Calculated properties

Compound	Symmetry	System	Theory	Remark	Result
Mg4N2Se	Cmcm	-	PET-OMat-S (machine-learned potential)	without LO-TO splitting	highest Γ-point phonon frequency 591 cm^-1
Na3In2GaO6	C2/m, no. 12	-	HSE06+BSE	-	index of refraction n at a wavelength of 589 nm accounting for electron-hole attraction 2.018
NbV2SiC4	P3m1, no. 156	-	HSE06 hybrid DFT	without LO-TO splitting	highest Γ-point phonon frequency 766 cm^-1
HfZr2VN4	P3m1, no. 156	-	DFT (PBEsol)	-	single-crystal elastic constant C33 544.7 GPa; single-crystal elastic constant C44 101.7 GPa; νH 0.285; longitudinal wave speed cL in a polycrystal 7.159 km s⁻¹; S-wave velocity of the polycrystalline material 3.928 km s⁻¹; elastic Debye temperature θD 588.9 K
RbKHgP	P63mc, no. 186	-	r2SCAN meta-GGA	-	atomic volume 31.4 A^3/atom
FrCsAt2	P4/mmm, no. 123	-0.8% biaxial strain in the (001) plane	DFT (PBEsol)	-	calculated bandgap 2.66 eV
Bi2OS2	P4/nmm, no. 129	-3% biaxial strain in the (110) plane	HSE06+D3	-	lowest Γ-point phonon frequency excluding acoustic modes (imaginary reported as negative) 26.71 cm^-1
TiVZn4	P4/mmm	-	HSE06 hybrid DFT	without LO-TO splitting	highest Γ-point phonon frequency 265 cm^-1
Sr2Au2AsPO8	Amm2	-	r²SCAN+D3(BJ)	-	harmonic mean of the directional hole effective masses 1.217 m_e
GaAlTeS	P3m1, no. 156	-	r²SCAN+D3(BJ)	doubtful	harmonic mean of the directional hole effective masses 0.262 m_e
CuAl5	P-3m1, no. 164	on the lattice of AgAl5	DFT (PBEsol)	-	density of states N(E) averaged over approximately EF ± 0.2 eV 0.423 states/eV per atom; directionally averaged bare plasma frequency 9.347 eV; ħω_p,ab 9.849 eV; ħω_p,c 8.252 eV; (ρλ)_avg over directions 6.495 10⁻¹⁶ Ω m²; ρλ perpendicular to the c-axis 5.944 10⁻¹⁶ Ω m²
CaAuMnSi2	I-4m2, no. 119	-	N12	-	atomic volume 16.8 A^3/atom